compound; symmetry; system; theory; remark; result
Sr2Cu; I4/mcm; -; HSE; doubtful: it includes the strain energy of another functional's geometry; ΔEf 0.0 eV per atom
MnCuGa; P-6m2; (11-20) surface, 10.2 Å film; AM05; -; electron work function 4.4 eV
trigonal Co2GaGe2(0001) slab; P-3m1; film thickness 4.7 Å; rMS-RPBEl; doubtful; electron work function 4.7 eV
W2Se3Te; P1; I substituting for Se (site 6 of 6), 1 in 12; rVV10; -; "computed largest eigenvalue gap in the neighborhood of the Fermi level 0.608 eV; computed E_LUMO − E_HOMO 0.000 eV"
trigonal In2GaTe3; P-3m1; neutral Te-on-Ga antisite (Te_Ga), 24-atom supercell, elemental reference states; optB86b-vdW; doubtful: it includes the strain energy of another functional's geometry; ΔEf 0.8 eV
Ge2BiGaTe5; R3m; neutral Bi vacancy, 36-atom cell, from the pure elements; HSE; doubtful: it includes the strain energy of another functional's geometry; ΔEf 1.5 eV
TaNbCrRu; -; (110) slab, slab thickness of about 11 Å; r²SCAN; -; computed energy gap 0.0 eV
Cu3Ag2Al4; Imm2; -; r²SCAN; -; average volume per atom 14 Å³/atom
cubic hafnium pyrovanadate; Pa-3; O-site As (As_O) (next to 2 V), substituted fraction x = 1/28; GGA-PBEsol; -; "net spin magnetic moment per cell 1 Bohr magnetons; maximum atom-resolved spin moment 0.362 Bohr magnetons"
tetragonal ZrTiFe2(110) slab; P4/mmm; film thickness 8.5 Å; r²SCAN; -; E_surf 2.4 J m⁻²
monoclinic lutetium pyrosilicate(010) slab; P2_1/c; film thickness 15.9 Å; PBEsol+D3; -; EA 2.5 eV
monoclinic BaIrCu(100) slab; C2/m; film thickness 10.6 Å; GGA-PBEsol; -; E_surf 0.7 J m⁻²
gallium selenide; -; Se-site Te (Te_Se) (site 1 of 3) in a sheet, substituted fraction x = 1/18; r²SCAN; -; ionization potential (IP) 5.7 eV
triclinic Cd4Zn2S5Te; P1; S-site N (N_S) (site 5 of 5), substituted fraction x = 1/10; HLE16; -; computed E_LUMO − E_HOMO 0.000 eV
rhombohedral Y3N2; R-3m; neutral interstitial C atom (C_i), 35-atom supercell, N-rich conditions; PET-OMat-S (machine-learned potential); -; ΔEf -0.5 eV
orthorhombic CsNaPtAs2(100) slab; Cmcm; film thickness 10.2 Å; HSE; -; "average nearest-neighbour interatomic distance 2.742 Å; extent of the slab's atomic coordinates along the surface normal 10.03 Å; shortest interatomic distance 2.417 Å"